DFT results

Task: estimate the hybrid DFT (HSE06) result for the (O_As–Si_Ga) defect complex in GaAs (charge +1, spin 1/2, about C1 symmetry, nucleus: As with 4 Ga at 2.44 to 2.46 Å, 2.46 Å from the atom with the most spin) (remark: this charge is never the stable one).
Answer: ⁷⁵As nuclear quadrupole coupling constant -16.6 MHz, quadrupole asymmetry parameter 0.74, site spin magnetisation (Voronoi-cell integration) 0.056 electrons, PAW-sphere s spin population of the atom 0.004 electrons, local p-channel spin population (PAW-sphere projection) 0.021 electrons and d-orbital spin population in the atom's PAW sphere 0.002 electrons